PBEsol ΔSCF on r2SCAN+rVV10 geometries run on GaN(10-10) (clean surface), surface Ga atom (bonded to 4 N, and to Hf of the adsorbate; 1.2 Å below the adsorbate-free surface's top heavy atom) beside the adsorbed product of the step HfCl4 → HfCl3* + Cl*, adsorbed at an areal density of 1.01/nm² (remark: its lab check passed, but had no case like this; the product may have lower forms) finished: ΔBE(Ga 2p3/2) vs. the substrate peak = 0.48 eV
r2SCAN+rVV10 run on Pb adatom on free-standing graphene with a divacancy (remark: this method missed its lab check; the highest hop lies on one face, not in the crossing) finished: transition-state energy for penetration relative to the free atom = -1.63 eV, E_f of the penetration transition state (μ_Pb = bulk Pb) = 1.47 eV, transition-state energy of through-layer migration, adatom on the pristine layer as reference = -1.16 eV
r2SCAN on HSE06 geometries run on monoclinic hafnia (P21/c, No. 14), Mo incorporated on the Hf sublattice (MoHf), +1 charge state, S = 1/2, symmetry close to C1 finished: total hafnium spin population = 0.03 electrons, total molybdenum spin population = 0.81 electrons, total oxygen spin population = 0.16 electrons
ωB97X-D3(BJ) run on gaseous Ru(CO)3, name: tricarbonylruthenium finished: Hirshfeld charge on Ru = 0.23 e, Hirshfeld q_min(CO ligand) = -0.08 e, highest Hirshfeld charge on any carbonyl ligand = -0.07 e
r2SCAN run on α-Al2O3 (R-3c), interstitial H next to interstitial O, charge +1, C1 symmetry, local vibrational mode: the 2nd highest of 4, a bend or wag of H across its bond to O finished: KE(defect H)/KE(mode) = 0.98, angle between the c axis and the displacement of the defect H atom = 57 deg
r2SCAN+rVV10 run on clean TiO2 anatase (101), reaction Hf(NMe2)3* → Hf(NMe2)2* + NMe2* (further dissociation; following Hf(NMe2)4 → Hf(NMe2)3* + NMe2*; the grafted Hf is bonded to three O of the surface), cell cross-section 1.16 nm² parallel to the surface finished: zero-point energy difference between transition state and initial state = -0.03 eV, ΔZPE of reaction = -0.03 eV
PW6B95-D3(BJ)//ωB97X-D3(BJ) run on abstraction SiCl4(g) + H(g) → SiCl3(g) + HCl(g) finished: enthalpy change of the reaction at 298 K = 21.3 kJ/mol
HSE06+rVV10 on r2SCAN+rVV10 geometries run on single K atom on unsupported 1H-phase MoS2 monolayer with a Mo vacancy and three of the S atoms bonded to it also missing, cut from the upper face (remark: the same calculation in r2SCAN+rVV10 missed its lab check) finished: Eb at the lowest-energy site, relative to the free atom (positive = bound) = 3.00 eV, transition-state energy for penetration relative to the free atom = 0.23 eV, most favourable site energy, adatom on the perfect sheet taken as zero = -1.08 eV, transition-state energy of through-layer migration, adatom on the pristine layer as reference = 2.15 eV
PBEsol run on zinc-blende gallium arsenide (F-43m, No. 216), migration of the Al interstitial, path: the lowest for long-range travel, charge +3 finished: activation barrier for hopping = 0.83 eV
optB88-vdW on rev-vdW-DF2 geometries run on Cu(111) (clean surface), ordered monolayer of the phosphonic acid C11H23O3P (R-PO(OH)2 → RPO3H* + ½ H2, R = undec-10-enyl), 4.55 molecules/nm², 1 per cell (remark: not checked against measurements) finished: energy of reaction per attached molecule starting from the unfunctionalised substrate and the gas (negative if downhill) = -2.63 eV
ωB97M-V//ωB97X-D3(BJ) run on the reactant complex of the gas-phase ligand exchange NbF5 + SiH(CH3)3 → NbHF4 + SiF(CH3)3, singlet (remark: not checked against measurements) finished: H(298 K) − ΣH(free reactants, 298 K) = -36.6 kJ/mol
r2SCAN run on Al interstitial in a-HfSiO4, mean of per-cell minimum-energy sites (remark: not checked against measurements; a learned potential made the glass; a charge between them is left out, as it didn't stay on the guest) finished: transition level ε(3+/+) measured from the VBM = 3.31 eV
r2SCAN run on amorphous GaZnO_x (Ga/Zn = 1/5), Zn atom (neighbours O at 1.86, 1.88 and 1.92 Å; nearest metal Ga at 2.72 Å; 2.29 Å from the defect) at an O vacancy (charge +1; the missing O was bonded to 1 Ga and 3 Zn; nearest metals Ga at 1.8 Å, Zn at 2.3 Å, Zn at 2.3 Å, Zn at 2.4 Å and Zn at 3.5 Å) (remark: not checked against measurements; a learned potential made the glass; the isotropic part lacks core polarization; this form is never the stable one in HSE06) finished: zinc-67 isotropic hyperfine constant = -3.9 MHz, ⁶⁷Zn HFC tensor principal value of least magnitude = 2.1 MHz, ⁶⁷Zn HFC tensor principal value of intermediate magnitude = -6.7 MHz, principal ⁶⁷Zn hyperfine coupling constant of largest magnitude = -7.3 MHz
r2SCAN+rVV10 run on Y-substituted AlN in the layered hexagonal phase, kept flat, with Y at 33.3% cation-site occupancy, relaxed lattice parameters and positions (zero stress), one Al32Y16N48 SQS, no configurational averaging (remark: not checked against measurements) finished: cell parameter a = 3.520 Å, unit-cell dimension along the c axis = 4.554 Å
PBEsol on HSE06 geometries run on 4H-silicon carbide, pair made of a C self-interstitial and a C self-interstitial (C_i–C_i), 4H polytype, charge +1, spin 1/2, about Cs symmetry, nucleus: C with 4 Si at 1.80 to 1.90 Å, 2.8 Å from the atom with the most spin, mean of 2 alike finished: carbon-13 contact hyperfine coupling = 15.6 MHz, dipolar part of the ¹³C hyperfine interaction, (A∥ − A_iso)/2 = 6.54 MHz, Voronoi atomic spin population ρ = 0.060 electrons
r2SCAN + T-matrix and Boltzmann transport run on MgO (Fm-3m), N on O's site, charge -1, no free-carrier scattering (remark: this method missed its lab check on dopants that give free carriers; the defect's scattering is probably a little low) finished: critical defect density nc for a 10% loss of lattice thermal conductivity (LTC) at 300 K = 2.4e+20 cm^-3
LDA on r2SCAN+rVV10 geometries run on a free-standing (110) film of 8 cation layers cut from polar orthorhombic (Pca21) ZrO2, polar axis c, with 1 H2O taken up on each face per 37 Å² cell (remark: not checked against measurements; sensitive to the arrangement of H) finished: absolute vacuum-level difference between the two surfaces = 0.01 eV
r2SCAN run on one Zn interstitial in carbon-doped oxide (SiCOH) with a methyl-to-Si ratio of 1/3, total cell charge +1, mean over cells of the lowest-energy site (remark: the glass is a bond-switching model) finished: Bader partial charge of zinc = 0.80 e, total spin moment M_tot = 1 μ_B
r2SCAN run on am-InGaZnO4, Ga atom (bonded to 4 O; 3.91 Å from the defect) (the lower in shift of 2 such) at an O vacancy (charge 0; the missing O was bonded to 2 Ga and 1 Zn; nearest metals Ga at 1.6 Å, Ga at 1.6 Å, Zn at 2.0 Å, Zn at 3.8 Å and In at 3.8 Å) (remark: not checked against measurements; a learned potential made the glass; with the core hole its sign may differ) finished: initial-state gallium 1s core-electron binding energy minus its mean value in the film without defects = 0.00 eV, initial-state Ga 1s core-level binding energy shift relative to the same atom in the defect-free structure = 0.02 eV
rev-vdW-DF2//r2SCAN+rVV10 run on NiAl(110) surface carrying 13.0 adsorbed iodine atoms per nm², with no adsorbates beforehand, reaction I(g) → I(surface), simulation cell with a 0.92 nm² cross-section parallel to the surface (remark: r2SCAN+rVV10 missed its lab check; a rebuilt layer, which a real surface needn't reach) finished: average reaction energy from zero to this coverage = -1.90 eV
harmonic transition-state theory on r2SCAN+rVV10//rev-vdW-DF2 run on dissociation of adsorbed CHCHCHCHCHCH into adsorbed CHCHCHCHCHC and H on Ni(111) (remark: the same calculation in rev-vdW-DF2 missed its lab check on barriers) finished: log₁₀ of the forward rate constant kf (s⁻¹) at 200 °C = 7.7, log₁₀ of the forward rate constant kf (s⁻¹) at 300 °C = 8.7, log₁₀ of the forward rate constant kf (s⁻¹) at 400 °C = 9.4, log10 of the reverse rate coefficient in s⁻¹ per surface site at 300 °C, for unit coverages of the reacting species = 8.3
ωB97M(2)//PBE0-D3(BJ) run on the gas-phase reaction Mg(SH)2 → Mg(SH) + SH (remark: not checked against measurements) finished: bond dissociation enthalpy (BDE) at 298 K = 338.7 kJ/mol
ωB97M(2)//PBE0-D3(BJ) run on the gas-phase reaction Bi(NMe2)3 + HF → BiF(NMe2)2 + HNMe2 (remark: not checked against measurements; the reactants first form a complex; the barrier from the reactants' complex may be much higher) finished: Δ‡H (one step, 298 K, from separated reactants) = -60.1 kJ/mol
PBEsol on rescaled r2SCAN geometries run on Ti2AlC (titanium aluminum carbide) (P63/mmc, No. 194), B bound to the Ti vacancy, B coordinated by 3 C (remark: not checked against measurements; the lone vacancy reconstructs, with one Al atom moved from its own site to a site of Ti) finished: vacancy trapping energy of interstitial boron neglecting zero-point energy (positive when trapping is favorable) = 0.95 eV, B–vacancy binding energy (relative to interstitial B, positive for attraction, with r2SCAN ZPE correction) = 0.91 eV